First-principles data

orthorhombic distrontium silicide (Pnma) by DFT (r2SCAN) → highest phonon frequency 252 cm-1, highest longitudinal phonon frequency at gamma 252 cm-1, mean phonon frequency 128 cm-1, Debye temperature of the mean phonon frequency 245 K, widest phonon gap 19 cm-1, zero point energy 23.7 meV/atom
Fe₂Zr₃Si₃ (Cmcm) by DFT (r2SCAN) → highest phonon frequency 408 cm-1, mean phonon frequency 237 cm-1, Debye temperature of the mean phonon frequency 454 K, widest phonon gap 52 cm-1, zero point energy 44.1 meV/atom, isochoric specific heat at 298 K 0.377 J/(g K)
orthorhombic lanthanum disulfide by DFT (r2SCAN) → highest phonon frequency 447 cm-1, highest longitudinal phonon frequency at gamma 447 cm-1, mean phonon frequency 187 cm-1, Debye temperature of the mean phonon frequency 360 K, widest phonon gap 134 cm-1, zero point energy 34.9 meV/atom
AgBaP (P6₃/mmc) by r2SCAN+rVV10 → highest phonon frequency 289 cm-1, highest longitudinal phonon frequency at gamma 261 cm-1, mean phonon frequency 132 cm-1, Debye temperature of the mean phonon frequency 252 K, widest phonon gap 6 cm-1, zero point energy 24.5 meV/atom
L12 Cu₃Pt by DFT (r2SCAN) → highest phonon frequency 249 cm-1, mean phonon frequency 157 cm-1, Debye temperature of the mean phonon frequency 300 K, widest phonon gap 0 cm-1, zero point energy 29.1 meV/atom, isochoric specific heat at 298 K 0.245 J/(g K)
rubidium arsenide (P6₃/mmc) by r2SCAN+rVV10 (remark: may be too low, without LO-TO splitting) → highest phonon frequency 118 cm-1
CsMnCl₃·2H₂O (Pcca) by r2SCAN+U → highest phonon frequency 3563 cm-1, highest longitudinal phonon frequency at gamma 3563 cm-1, mean phonon frequency 728 cm-1, Debye temperature of the mean phonon frequency 1396 K, widest phonon gap 1813 cm-1, zero point energy 135.3 meV/atom
Al₃Sc₉N₂ (P3̄m1) by DFT (r2SCAN) → highest phonon frequency 491 cm-1, mean phonon frequency 242 cm-1, Debye temperature of the mean phonon frequency 464 K, widest phonon gap 110 cm-1, zero point energy 45.0 meV/atom, isochoric specific heat at 298 K 0.599 J/(g K)
WVO₄ (P1̄) by r2SCAN+U → highest phonon frequency 822 cm-1, highest longitudinal phonon frequency at gamma 813 cm-1, mean phonon frequency 385 cm-1, Debye temperature of the mean phonon frequency 738 K, widest phonon gap 0 cm-1, zero point energy 71.6 meV/atom
CuCo4GaS8 (F-43m) by DFT (r2SCAN) → highest phonon frequency 420 cm-1, mean phonon frequency 276 cm-1, Debye temperature of the mean phonon frequency 529 K, widest phonon gap 16 cm-1, zero point energy 51.2 meV/atom, isochoric specific heat at 298 K 0.477 J/(g K)
Gd2Si2O7 (P41212) by DFT (r2SCAN) → highest phonon frequency 1058 cm-1, highest longitudinal phonon frequency at gamma 1058 cm-1, mean phonon frequency 437 cm-1, Debye temperature of the mean phonon frequency 839 K, widest phonon gap 104 cm-1, zero point energy 81.3 meV/atom
SnHgK₂Se₄ (I4̄2m) by r2SCAN+rVV10 → highest phonon frequency 253 cm-1, highest longitudinal phonon frequency at gamma 253 cm-1, mean phonon frequency 116 cm-1, Debye temperature of the mean phonon frequency 222 K, widest phonon gap 31 cm-1, zero point energy 21.6 meV/atom